First-principles data

According to DFT-LDA, Na2Ca3Te4 (P-43m) has a ρ of 3.234 g cm⁻³, a mean NN distance of 3.008 angstrom, a lattice constant a of 7.030 angstrom and an average distance from the Ca site to its 4 nearest neighbors of 3.023 angstrom.
At the GGA-PBEsol level, PbSiSb2 (P3m1) shows a ρ of 6.236 g cm⁻³, a mean NN distance of 2.778 angstrom, a lattice constant a of 4.675 angstrom, a length of lattice vector c of 6.737 angstrom and an average distance from the Sb site to its 8 nearest neighbors of 3.246 angstrom.
According to GGA-PBEsol, FeF2 (P42/mnm) has a ρ of 4.386 g cm⁻³, a mean NN distance of 1.969 angstrom, a lattice constant a of 4.638 angstrom, a length of lattice vector c of 3.304 angstrom and an average distance from the Fe site to its 6 nearest neighbors of 2.062 angstrom. As measured, it has a density of 4.28 g/cm³ (rutile) and a = 4.67, c = 3.3 Å (rutile type).
According to r²SCAN, Pb3SnTi2O9 (Cmmm) has a ρ of 8.534 g cm⁻³, a mean NN distance of 2.100 angstrom, a lattice constant a of 5.642 angstrom, a unit-cell parameter b of 16.91 angstrom, a length of lattice vector c of 3.997 angstrom and an average distance from the Sn site to its 6 nearest neighbors of 2.038 angstrom.
At the rev-vdW-DF2 level, CrTaS4 (P-6m2) shows a ρ of 5.642 g cm⁻³, a mean NN distance of 2.390 angstrom, a lattice constant a of 3.192 angstrom, a length of lattice vector c of 12.05 angstrom and an average distance from the S site to its 3 nearest neighbors of 2.390 angstrom.
At the GGA-PBEsol level, Rb3CrCl6 (I4/mmm) shows a ρ of 2.641 g cm⁻³, a mean NN distance of 2.580 angstrom, a lattice constant a of 7.680 angstrom, a length of lattice vector c of 11.11 angstrom and an average first-shell bond length around the Cl site of 2.332 angstrom.
According to GGA-PBEsol, Ga2NAs (P3m1) has a ρ of 5.703 g cm⁻³, a mean NN distance of 2.091 angstrom, a lattice constant a of 3.570 angstrom, a length of lattice vector c of 6.023 angstrom and an average distance from the As site to its 4 nearest neighbors of 2.370 angstrom.
At the GGA-PBE level, Ni3Os (I4/mmm) shows a ρ of 13.04 g cm⁻³, a mean NN distance of 2.543 angstrom, a lattice constant a of 3.596 angstrom, a length of lattice vector c of 7.212 angstrom and an average distance from the Os site to its 12 nearest neighbors of 2.545 angstrom.
At the DFT-LDA level, GaBAsSb (P3m1) shows a ρ of 6.031 g cm⁻³, a mean NN distance of 2.241 angstrom, a lattice constant a of 3.284 angstrom, a length of lattice vector c of 8.174 angstrom and an average distance from the B site to its 4 nearest neighbors of 2.083 angstrom.
According to GGA-PBEsol, Pb4SSe2Te (P3m1) has a ρ of 6.596 g cm⁻³, a mean NN distance of 2.922 angstrom, a lattice constant a of 5.171 angstrom, a length of lattice vector c of 12.46 angstrom and an average distance from the Pb site to its 4 nearest neighbors of 2.981 angstrom.
According to PBE+D3(BJ), Bi7AsTe4 (P3m1) has a ρ of 8.855 g cm⁻³, a mean NN distance of 3.067 angstrom, a lattice constant a of 4.262 angstrom, a length of lattice vector c of 24.41 angstrom and an average first-shell bond length around the Te site of 3.212 angstrom.
At the GGA-PBEsol level, NbCrN2 (P4/mmm) shows a ρ of 7.432 g cm⁻³, a mean NN distance of 2.113 angstrom, a lattice constant a of 3.024 angstrom, a length of lattice vector c of 4.225 angstrom and an average distance from the Cr site to its 6 nearest neighbors of 2.130 angstrom.
According to GGA-PBEsol, YScInN3 (Cmmm) has a ρ of 6.297 g cm⁻³, a mean NN distance of 2.290 angstrom, a lattice constant a of 4.683 angstrom, a unit-cell parameter b of 14.02 angstrom and a length of lattice vector c of 4.669 angstrom.
At the GGA-PBEsol level, Si3Ge5 (Cm) shows a ρ of 4.265 g cm⁻³, a mean NN distance of 2.402 angstrom, a lattice constant a of 14.67 angstrom, a unit-cell parameter b of 3.934 angstrom, a length of lattice vector c of 6.815 angstrom and a β angle of the conventional unit cell of 117.7 deg.
According to r²SCAN, HfZr3Se8 (P-4m2) has a ρ of 6.246 g cm⁻³, a mean NN distance of 2.671 angstrom, a lattice constant a of 4.623 angstrom, a length of lattice vector c of 13.48 angstrom and an average distance from the Se site to its 2 nearest neighbors of 2.671 angstrom.
According to GGA-PBE, InAlPSb (R3m) has a ρ of 4.339 g cm⁻³, a mean NN distance of 2.509 angstrom, a lattice constant a of 4.312 angstrom, a length of lattice vector c of 20.99 angstrom and an average distance from the Al site to its 4 nearest neighbors of 2.590 angstrom.
According to r²SCAN, TaPt2Si3 (Pmc21) has a ρ of 11.88 g cm⁻³, a mean NN distance of 2.456 angstrom, a lattice constant a of 3.564 angstrom, a unit-cell parameter b of 9.337 angstrom, a length of lattice vector c of 5.508 angstrom and an average distance from the Ta site to its 10 nearest neighbors of 2.721 angstrom.
According to GGA-PBEsol, Ni3Au3Sn2 (Pmm2) has a ρ of 13.35 g cm⁻³, a mean NN distance of 2.658 angstrom, a lattice constant a of 4.345 angstrom, a unit-cell parameter b of 5.711 angstrom, a length of lattice vector c of 5.033 angstrom and an average distance from the Au site to its 12 nearest neighbors of 2.837 angstrom.
At the GGA-PBE level, HfCrN2 (P-3m1) shows a ρ of 10.03 g cm⁻³, a mean NN distance of 2.176 angstrom, a lattice constant a of 3.054 angstrom, a length of lattice vector c of 5.300 angstrom and an average distance from the Cr site to its 6 nearest neighbors of 2.145 angstrom.
According to GGA-PBEsol, FeMn2Pt (Pmmm) (remark: not the ground state; doubtful) has a ρ of 12.84 g cm⁻³, a mean NN distance of 2.407 angstrom, a lattice constant a of 2.563 angstrom, a unit-cell parameter b of 3.540 angstrom, a length of lattice vector c of 5.143 angstrom and an average distance from the Mn site to its 12 nearest neighbors of 2.548 angstrom.
At the GGA-PBEsol level, Mo4GaSe8 (F-43m) (-1.2% biaxial strain in the (110) plane) shows a ρ of 7.031 g cm⁻³, a mean NN distance of 2.432 angstrom, a smallest first-neighbour distance of molybdenum of 2.448 angstrom, a longest center-to-vertex distance in the Mo coordination polyhedron of 2.939 angstrom and a strain component in the direction normal to (110) of 1.361 %.
At the GGA-PBEsol level, Ge7C (P-43m) (+1.5% biaxial strain in the (001) plane) shows a ρ of 5.356 g cm⁻³, a mean NN distance of 2.241 angstrom, a smallest first-neighbour distance of carbon of 2.117 angstrom, a longest center-to-vertex distance in the C coordination polyhedron of 2.117 angstrom and a strain component in the direction normal to (001) of -1.282 %.
At the GGA-PBE level, TeSeMoO9 (Amm2) shows a ρ of 4.613 g cm⁻³, a mean NN distance of 1.860 angstrom, a lattice constant a of 3.794 angstrom, a unit-cell parameter b of 5.322 angstrom, a length of lattice vector c of 15.92 angstrom and an average distance from the Se site to its 4 nearest neighbors of 1.813 angstrom.
According to GGA-PBE, GaAlBP3 (P3m1) has a ρ of 3.127 g cm⁻³, a mean NN distance of 2.182 angstrom, a lattice constant a of 3.652 angstrom, a length of lattice vector c of 18.43 angstrom and an average first-shell bond length around the P site of 2.248 angstrom.